Calculated properties

crystal; symmetry; theory; net magnetic moment μ [μ_B/atom]
HfAsTe; Immm; r²SCAN+D4; 0.00
K3MoN3; C2/m; r²SCAN; 0.00
ordered NaZnAs0.5P0.5; P-6m2; HSE; 0.00
Li3BP2O8; P-1; r²SCAN; 0.00